SevenNet-0 (machine-learned potential) run on Li3Hg2In3SeS7 [P1] finished: polycrystalline shear modulus in the Voigt-Reuss-Hill approximation = 14.21 GPa, Hill Young's modulus E_H = 37.59 GPa, maximum zone-centre vibrational frequency of the computational cell = 325.9 1/cm, enthalpy of mixing ΔH_mix from the P-4 end members Li3Hg2In3Se8 and Li3Hg2In3S8 = 4.763 meV per atom, Poisson's ratio (Voigt–Reuss–Hill average) = 0.323, polycrystalline longitudinal elastic wave velocity v_l = 3.476 km/s
r2SCAN meta-GGA run on cubic TiIrCoAl [F-43m] finished: mean density of states in a window of roughly ±0.4 eV centred on E_F = 0.295 states/eV per atom, spin polarization near E_F = 96.39 %, largest on-site spin moment = 1.286 μB
r2SCAN meta-GGA run on monoclinic Mn2Fe3PtNi2 [Pm], neutral Fe on the Pt site, 32-atom cell finished: average outward movement of the atoms coordinating the defect site = -0.025 Å, maximum host-atom displacement = 0.079 Å
HISS run on orthorhombic MgRuGa [Amm2], (1 0 0) slab, 10.5 Å film finished: computed electronic band gap = 0.00 eV
HISS run on monoclinic TiAu4 [C2/m], Ge dopant on an Au site, 1 in 24 finished: mean density of states in a window of roughly ±0.4 eV centred on E_F = 0.335 states/eV per atom
HSE06 hybrid DFT run on RbKAgAs [P21/m] finished: computed electronic band gap = 1.69 eV
vdW-DF-cx run on monoclinic Rb2Ba3Cu2Sb2S10 [C2/m], neutral H interstitial, 38-atom cell, from the pure elements (remark: doubtful: it includes the strain energy of another functional's geometry) finished: E_f = 0.45 eV
DFT-LDA run on monoclinic AgNCO [P21/m], Br dopant on a C site, 1 in 8 (remark: doubtful: it includes the strain energy of another functional's geometry) finished: substitution energy E_sub = 4.31 eV
GGA-PBEsol run on cubic TiW7 [Im-3m], Hf dopant on a Ti site, 1 in 4 finished: mean density of states in a window of roughly ±0.4 eV centred on E_F = 0.439 states/eV per atom
GGA-PBEsol run on tetragonal Cu8In [I4/mmm], (1 0 0) slab, 15.5 Å film (remark: doubtful) finished: mean density of states in a window of roughly ±0.2 eV centred on E_F = 0.354 states/eV per atom
GGA-PBEsol run on tetragonal Sr3PbTe4 [P4/mmm], (1 1 0) slab, 9.8 Å film finished: computed smallest direct gap = 1.375 eV
DFT-LDA run on Bi2Sb2Se3Te3, neutral Sb-on-Te antisite (6-fold site) in a sheet, 20-atom cell (remark: doubtful) finished: total magnetization of the cell = 0.000 μB, largest on-site spin moment = 0.000 μB